Within optB88-vdW//rev-vdW-DF2, CH3CH2I* → CH2CH2I* + H* over Mo(110) carrying 1.1 PhMe/nm² (1.75 nm² cell) (remark: the same calculation in rev-vdW-DF2 missed its lab check on clean surfaces' barriers; the path may rise further; only an estimate, as no saddle converged; further bonds break past the saddle; the top lies below the separated reactants or products) is found to have an activation barrier from the adsorbed reactant of 0.16 eV. the reaction CH3CH2I* → CH3CHI* + H* on Rh(111) precovered with 1.9 (Cp) per nm² (1.57 nm² cell) was studied in optB88-vdW//rev-vdW-DF2 (remark: the same calculation in rev-vdW-DF2 missed its lab check on clean surfaces' barriers; only an estimate, as no saddle converged; a reactant or product has no intact minimum; further bonds break past the saddle), where its activation barrier from the adsorbed reactant equals 0.45 eV. the dissociation of adsorbed HCHO into HCO* and H* on Ru(0001) bearing 1.3 2,4-dimethylpentadienyl per nm² (1.59 nm² cell, dmpd: 2,4-dimethylpentadienyl) was studied in optB88-vdW//rev-vdW-DF2 (remark: the same calculation in rev-vdW-DF2 missed its lab check on clean surfaces' barriers), where its activation barrier from the adsorbed reactant equals 0.42 eV. the reaction Al(Me-amd)(CH3)2* → Al(Me-amd)(CH3)* + CH3* on Al-terminated NiAl(100) (Me-amd: N,N'-dimethylacetamidinate) was studied in optB88-vdW//rev-vdW-DF2 (remark: the same calculation in rev-vdW-DF2 missed its lab check; close to its periodic image, so may depend on the cell's size), where its activation barrier from the adsorbed reactant equals 0.53 eV and its energy of the transition state relative to the gas-phase reactant equals -2.64 eV. the elementary step Co(CO)3(NO)* ⟶ Co(CO)2(NO)* + CO* on CoSi2(111) (Si termination) precovered with 3.6 CO/nm² (1.12 nm² cell) was studied in optB88-vdW//rev-vdW-DF2 (remark: the same calculation in rev-vdW-DF2 missed its lab check on clean surfaces' barriers), where its activation barrier from the adsorbed reactant equals 0.51 eV. the reaction Ni(EtCp)2* → Ni(cyclo[C(CHCH3)CHCHCHCH])(EtCp)* + H* on Ni/Si-terminated NiSi(111) precovered with 2.6 N(CH3)2 per nm² (1.54 nm² cell) was studied in optB88-vdW//rev-vdW-DF2 (remark: the same calculation in rev-vdW-DF2 missed its lab check on clean surfaces' barriers), where its activation barrier from the adsorbed reactant equals 1.09 eV and its energy of the transition state less that on the clean surface, both relative to the gas equals 0.55 eV. Within optB88-vdW//rev-vdW-DF2, the surface dissociation step CH3OH* + * → CH3O* + H* on Al/Ru-terminated RuAl(110) (remark: the same calculation in rev-vdW-DF2 missed its lab check) is found to have an activation barrier from the adsorbed reactant of 0.54 eV and an energy of the transition state relative to the gas-phase reactant of -0.17 eV. CH3C(O)2CHC(CH)O(ads) → CH3C(O)2CHC(C)O(ads) + H(ads) on the Ir(100) surface was studied in optB88-vdW//rev-vdW-DF2 (remark: the same calculation in rev-vdW-DF2 missed its lab check), where its activation barrier from the adsorbed reactant equals 0.94 eV. Within RPBE//rev-vdW-DF2, the reaction Ti(HN(CH3)2)CpN* → TiCpN* + HN(CH3)2* on N/Ti-terminated TiN(100) is found to have an activation barrier from the adsorbed reactant of 1.00 eV.